Simulation summary

At the r2SCAN-D4//ωB97X-D3(BJ) level, the gas-phase dissociative ionization e⁻ + AlH2(iPr) → AlH(iPr)⁺ + H + 2 e⁻ (remark: not checked against measurements) shows a thermochemical threshold energy at 0 K of 9.98 eV. At the PBE0-D3(BJ)//ωB97X-D3(BJ) level, the PF3⁺ + RhH(PF3)2 + 2e⁻ fragmentation channel of gas-phase RhH(PF3)3 under electron impact (remark: not checked against measurements) shows a thermochemical threshold energy at 0 K of 12.97 eV. At the PBE0-D3(BJ)//ωB97X-D3(BJ) level, dissociative electron attachment to gas-phase NiCl producing Ni⁻ and Cl (remark: not checked against measurements; the double hybrid and the other functionals disagree) shows a thermochemical threshold energy at 0 K of 2.74 eV. At the PBE0-D3(BJ)//ωB97X-D3(BJ) level, the gas-phase dissociative ionization e⁻ + CuCp(CNMe) → CuCp⁺ + CNMe + 2 e⁻ (CNMe: methyl isocyanide) (remark: not checked against measurements) shows a thermochemical threshold energy at 0 K of 9.70 eV.